Crystal	Symmetry	Case	Theory	Remark	Result
aluminum phosphide	F$\bar{4}$3m, #216	cleavage fracture on (100) planes, split across an interplanar gap of 1.37 Å, exposing aluminum on one face and phosphorus on the opposite face	DFT-r2SCAN	-	largest atomic magnetic moment (at a rigid opening of 1.9 Å) 0.14 μB; largest atomic magnetic moment (at a rigid opening of 2.6 Å) 0.20 μB; largest atomic magnetic moment (at a rigid opening of 3.6 Å) 0.22 μB
one He atom on free-standing pristine monolayer 1H-MoSe2	-	-	transition-state theory on HSE06-D3(BJ) on r2SCAN+rVV10 geometries	not checked against measurements; rough, by a factor of ten or more; no tunnelling	log10 of the rate of crossing the barrier through the sheet in s⁻¹ (per opening, from the gas at 1 bar, 25 °C) -71.4; log10 of the rate of crossing the barrier through the sheet in s⁻¹ (per opening, from the gas at 1 bar, 400 °C) -27.9
LiF(100)	-	reaction Li(acnac)* → Li vacancy + Li(acnac)(g) (acnac = 4-iminopent-2-en-2-olate) at a top Li atom (originally bonded to 5 F), 1.18 nm² cell	RPBE//r2SCAN+rVV10	not checked against measurements	desorption energy of the etch product 1.18 eV
acid hydrolysis of the Si–O bond in the SiO$_{2}$ cluster model SiF$_{3}$-OSiH$_{3}$ by aqueous H$_{3}$O⁺	-	4 extra explicit H2O, [etchant] = 1 M, associative pathway	LC-ωPBE-D3(BJ)/SMD//B3LYP-D4	this method missed its lab check; probably too high, as the hydronium must stay beside the bond	Gibbs energy barrier at 25 °C (largest rise from the reactants or any minimum reached first) 53.7 kJ/mol; log10 of the Eyring rate per bond in s⁻¹ (25 °C, 1 mol/L of etchant) 3.4